When CuBaO2 (No. 51) is calculated with GGA-PBEsol, the density of states within about 0.2 eV of the Fermi level is 0.659 states/eV per atom, the spin polarisation near the Fermi level is 23.05 % and the largest spin moment on one atom is 0.171 μB.

We ran GGA-PBEsol on TlCl (No. 63) ((100) plane strained biaxially by +1%, remaining dimensions unchanged) and found that its hole mass (harmonic mean over directions) is 0.475 m_e, its energy relative to the unstrained cell is 0.674 meV/atom and its mean in-plane stress, positive in tension is 0.462 GPa. Measurements on unstrained TlCl (phase not stated) find a hole mass of 0.98 m_e (transverse, polaron mass, 100 ellipsoid, at 5 K or lower, cyclotron resonance).

When clausthalite (PbSe) is calculated with GW (G0W0@LDA), the calculated band gap is 0.52 eV. In the lab, it shows a band gap of 0.27 eV (halite).

When BaBi2 (P6/mmm) is calculated with DFT-LDA (remark: doubtful), the density of states within about 0.2 eV of the Fermi level is 0.681 states/eV per atom and the mean Fermi velocity is 5.457 10⁵ m/s.

We ran optB88-vdW on hexagonal Ge2Sb2Te5 (P-3m1) (+2% uniaxial strain along [11-20]) and found that its hole mass (harmonic mean over directions) is 0.084 m_e, its energy relative to the unstrained cell is 2.106 meV/atom and its uniaxial stress, positive in tension is 1.072 GPa.

When Zn2As2O7 (No. 12) is calculated with PBE+U, the calculated band gap is 1.70 eV.

When Hf2TiSe4Te2 (P3m1) (+2.4% biaxial strain in the (0001) plane) is calculated with PBE+D3(BJ), the energy relative to the unstrained cell is 8.473 meV/atom and the mean in-plane stress, positive in tension is 2.365 GPa.

We ran GGA-PBE on CuAu-ordered Ga2PAs ((001) plane strained biaxially by +1.6%, remaining dimensions unchanged) and found that its electron effective mass is 0.04 electron masses.